DFT-r2SCAN run on MoNi2Rh (space group Pnma) finished: shear modulus = 96.5 GPa, tensile modulus = 258 GPa, negative ratio of transverse to axial strain = 0.34, calculated density = 10.6 g/cm3, bulk modulus of elasticity = 266 GPa, A^U = 0.34
DFT-r2SCAN run on AgScSbS4 (space group Imma) finished: elastic constant C44 = 27.9 GPa, elastic constant C55 = 29.3 GPa, elastic constant C66 = 15.0 GPa
DFT-r2SCAN run on Mg2Cu (space group Fddd) finished: ρ × λ (worst axis) = 17.2 ×10⁻¹⁶ Ω m²
r2SCAN with spin–orbit coupling run on Rb4Au2BiSb (space group Amm2) finished: spin splitting ΔEVB = 34 meV, spin-splitting parameter α of the valence band = 0.16 eV Å, conduction-band spin splitting Δc = 0.00 meV, spin-splitting coefficient αCB = 0.12 eV Å
r2SCAN+U run on CaBiCrO5 (space group Pbca) finished: nearest-neighbour bond length d(Cr–O) = 1.66 angstrom, nearest-neighbour bond length d(Bi–O) = 2.12 angstrom, nearest-neighbour bond length d(Ca–O) = 2.36 angstrom
DFT-r2SCAN run on Heusler Pd2MnAl finished: V/N = 14.5 Å³ per atom
DFT-r2SCAN run on La2Zn3In5 (space group Ibam) finished: R at λ = 450 nm = 61 %, R at λ = 550 nm = 59 %, R at λ = 633 nm = 60 %, R at λ = 650 nm = 60 %
DFT-r2SCAN run on CrPd5Au2 (space group I4/mmm) finished: volume-normalized absorption cross section of a small nanosphere in water (400–700 nm) = 20 μm²/μm³, volume-normalized absorption cross section of a small nanosphere in water (700–1350 nm) = 4.1 μm²/μm³
DFT-r2SCAN run on SmRh6Ge4 (space group P-6m2) finished: samarium 5d occupation number per atom = 2.1, occupied Sm 5d band centre relative to EF = -2.90 eV, rhodium 4d occupation number per atom = 8.4, occupied Rh 4d band centre relative to EF = -2.67 eV, germanium 4s occupation number per atom = 1.3, occupied Ge 4s band centre relative to EF = -9.47 eV
DFT-r2SCAN run on Na2PO2N (space group Cmc21) finished: Eg (r2SCAN, no SOC) = 4.29 eV
DFT-r2SCAN run on Sr2AuGa3Ge4 (space group P-4m2) finished: nearest-neighbour bond length d(Ga–Ge) = 2.51 angstrom, nearest-neighbour bond length d(Au–Ge) = 2.66 angstrom, nearest-neighbour bond length d(Sr–Au) = 3.39 angstrom
DFT-HSE06 run on SrGeAs2 (space group I-42d) finished: calculated band gap = 0.70 eV
DFT-r2SCAN run on SrAg2GaSn (space group Imm2) finished: ρ × λ (worst axis) = 17.4 ×10⁻¹⁶ Ω m²
DFT-r2SCAN run on Ta5Ru6Rh (space group Immm) finished: ρ × λ (worst axis) = 28.6 ×10⁻¹⁶ Ω m²
DFT-r2SCAN run on Sr5Ga2Sn5 (space group C2/m) finished: formation enthalpy = -0.62 eV/atom
r2SCAN+rVV10 run on I2BrCl (space group Cmc21) finished: average partial charge on iodine by Bader partitioning = 0.35 e, average partial charge on bromine by Bader partitioning = -0.30 e, average partial charge on chlorine by Bader partitioning = -0.41 e
DFT-r2SCAN run on PtRh2Te2 (space group Ibam) finished: elastic constant C11 = 217 GPa, elastic constant C12 = 106 GPa, elastic constant C13 = 98.9 GPa, elastic constant C22 = 216 GPa, elastic constant C23 = 93.1 GPa, elastic constant C33 = 285 GPa
r2SCAN shifted to the HSE06 gap run on AgRhS2 (space group R-3m) finished: ordinary refractive index at 589 nm = 3.79, RI at 589 nm (along c) = 4.22
DFT-r2SCAN run on Zr4PtAl (space group I422) finished: formation enthalpy = -0.59 eV/atom
DFT-r2SCAN run on Fr6BaF8 (space group Fm-3m) finished: CBM effective mass = 0.46 m0
DFT-r2SCAN run on MgRh3In3 (space group R-3m) finished: Re εr at 633 nm wavelength = -8.1, imaginary part of the dielectric constant at a wavelength of 633 nm = 19
DFT-r2SCAN run on LaZr2Pd9 (space group P4/mmm) finished: Re εr at 633 nm wavelength = 28, imaginary part of the dielectric constant at a wavelength of 633 nm = 33
r2SCAN+rVV10 shifted to the HSE06 gap run on RhSeCl (space group P3m1) finished: ordinary refractive index at 589 nm = 3.56, RI at 589 nm (along c) = 2.95
DFT-r2SCAN run on SrCaAu2In4 (space group Amm2) finished: ħω_p (intraband, unscreened) = 4.36 eV, lowest unscreened intraband plasma energy over electric-field directions = 3.98 eV, energy of the lowest-lying plasmon = 11.09 eV, Q_LSP (−ε′/ε″) at 633 nm = 0.06, solar energy absorption of an opaque layer = 39 %, visible transmittance T_vis at a film thickness of 10 nm = 20 %
DFT-r2SCAN run on Th2MgRuTl (space group P21/m) finished: ε2 at 3 eV excluding the intraband (Drude) term = 14, ε2 at 5 eV excluding the intraband (Drude) term = 8.9
r2SCAN+U+rVV10 run on Tl3CoBr5 (space group I4/mcm) finished: maximum integrated spin magnetization within an atomic sphere = 2.59 μ_B
DFT-HSE06 run on AuSeO3 (space group P-1) finished: calculated minimum vertical gap between the valence and conduction bands = 2.43 eV, calculated SOC-corrected band gap = 2.18 eV, calculated SOC-corrected minimum direct gap = 2.32 eV
DFT-r2SCAN run on HfNb2Sn (space group P4/mmm) finished: calculated band gap = 0.00 eV
r2SCAN with spin–orbit coupling run on KAu3SeS (space group P3m1) finished: spin splitting ΔEVB = 0.00 meV, spin-splitting parameter α of the valence band = 0.10 eV Å, conduction-band spin splitting Δc = 0.00 meV, spin-splitting coefficient αCB = 0.21 eV Å
r2SCAN+U run on helvine (Be3Mn4Si3O12S) finished: zz component of the Be electric-field-gradient tensor in its principal axis system = -0.008 ×10²¹ V/m², electric field gradient asymmetry η at the beryllium nucleus = 0.07, Be quadrupolar coupling magnitude = 0.011 MHz, maximum beryllium nuclear quadrupole resonance (NQR) frequency = 0.005 MHz, zz component of the Mn electric-field-gradient tensor in its principal axis system = -1.33 ×10²¹ V/m², electric field gradient asymmetry η at the manganese nucleus = 0.00
DFT-r2SCAN run on TiTaAlC (space group P63mc) finished: formation enthalpy = -0.73 eV/atom
DFT-r2SCAN run on Sr2Pd6ZnAs (space group C2/m) finished: volume-normalized absorption cross section of a small nanosphere in water (400–700 nm) = 17 μm²/μm³, volume-normalized absorption cross section of a small nanosphere in water (700–1350 nm) = 6.3 μm²/μm³